Simulation summary

DFT (PBEsol) predicts that a two-dimensional crystal of AlO3Sc (remark: doubtful) has a hole mass (harmonic mean over directions) of 8.677 m_e.

PBE+U predicts that Pb4CrBi3O13 (R3m) has a net magnetic moment of 0.14 μB/atom.

DFT (PBEsol) gives AlIn2P3 (P3m1) (keeping the In2AlAs3 lattice) an elastic constant C13 of 14.53 GPa, an elastic constant C33 of 100.3 GPa, an elastic constant C44 of 30.32 GPa, a Poisson's ratio (Hill average) of 0.187, a longitudinal speed of sound in a polycrystal of 4.894 km/s and a transverse speed of sound in a polycrystal of 3.037 km/s.

MACE-MPA-0 (machine-learned potential) predicts that Al4NiPtRu2 (P4/mmm) has a lowest optical phonon at the zone centre (negative if imaginary) of 77.13 cm⁻¹.

DFT (r2SCAN) gives CaP2Zn2 (P-3m1) ([0001] axis strained uniaxially by -3%) a computed band gap of 0.92 eV.

MACE-MPA-0 (machine-learned potential) gives Fe8PtNi3 (P-3m1) a volume of 12.3 Å³/atom.

PET-OMat-S (machine-learned potential) predicts that a two-dimensional crystal of GaTe (in-plane ε_xx = ε_yy = +1.5%) has a lowest optical phonon at the zone centre (negative if imaginary) of 41.59 cm⁻¹.

HSE06@PBE predicts that S3SbTl3 (R3m) ([11-20] axis strained uniaxially by +1.5%) has a computed smallest direct gap of 1.771 eV.

DFT (PBEsol) predicts that FeGeRh (P-62m) (shear strain of +4.5% between the [11-20] and [1-100] directions) has a net magnetic moment of 0.95 μB/atom.

DFT (PBE) gives Li2TaNbO6 (Pmm2) a volume of 12.7 Å³/atom.

DFT (PBEsol) predicts that Ge3O8Zr (Cmmm) has a volume of 10.3 Å³/atom.

PBE+D3(BJ) predicts that HfTe2 (P-3m1) has a lattice constant a of 3.883 Å, a lattice constant c of 6.559 Å, a density of 8.408 g/cm³, a mean distance to the nearest neighbour of 2.870 Å, a shortest distance from Hf to its first shell of neighbours of 2.870 Å and a longest distance from Hf to its first shell of neighbours of 2.870 Å. As measured, HfTe2 (P-3m1) has a = 3.949, c = 6.651 Å (octahedral, metal-rich sample).

PET-OMAD-S (machine-learned potential) predicts that AsGa3In2N6 (P3m1) has a formation energy of -0.07 eV/atom.

DFT (PBEsol) gives Al2As6Ga3In (P31m) (+1.6% isotropic strain within the (0001) plane) a strain normal to the (0001) plane of -0.689 %.

DFT (PBEsol) gives PbS6SrTi2 (P4/mmm) (at p = 1 GPa) a change in volume of -1.141 %.

DFT (PBE) predicts that C4Ge2PbSi5 (Pmm2) (remark: doubtful: the average over energy may be far from the value at the Fermi level itself, and can even change the other way) has a density of states within about 0.4 eV of the Fermi level of 0.151 states/eV per atom.

rev-vdW-DF2 predicts that ReSTe (P63mc) (remark: doubtful: it includes the strain energy of another functional's geometry) has a formation energy of -0.03 eV/atom.

PET-OMat-S (machine-learned potential) predicts that H2Lu (Fm-3m) (keeping the LaH2 lattice) has a longitudinal speed of sound in a polycrystal of 2.978 km/s, a transverse speed of sound in a polycrystal of 2.125 km/s and an elastic Debye temperature of 277.4 K.

DFT (r2SCAN) gives marcasite FeS2 (+3% isotropic strain within the (001) plane) a computed band gap of 1.04 eV.

DFT (PBEsol) gives AlB3Cr (Cm) (-3% isotropic strain within the (001) plane) a volume of 8.5 Å³/atom.

rev-vdW-DF2 predicts that BiSbSeTe2 (Cm) has a formation energy of -0.22 eV/atom.

DFT (r2SCAN) predicts that O9Pb3Ti2Zr (Pmm2) (-1% isotropic strain within the (001) plane) (remark: doubtful) has a mean electron effective mass of 1.24 m_e.

DFT (PBE) gives C2N2NbV3 (Pmm2) (remark: doubtful: it includes the strain energy of another functional's geometry) a formation energy of -0.62 eV/atom.

DFT (PBEsol) gives Al2AsP (R3m) (-2.4% isotropic strain within the (11-20) plane) (remark: without LO-TO splitting) a highest zone-center phonon frequency of 438 cm-1.